crystal	case	functional	H-Se bond distance at the defect in the 64-site cell with one k-point [Å]
sphalerite ZnSe	($\mathrm{V_{Zn}}$ + $\mathrm{H_{i}}$) complex, defect charge -1, point group C3v	PBEsol at r2SCAN's lattice	1.506